Q: What does r²SCAN with hybrid band edges give for amorphous Ca0.8Nb0.2O1.11N0.12 on 4H-SiC (remark: a learned potential made the glass; this method failed a lab check: barrier for electrons)?
A: The electron barrier is -0.614 eV.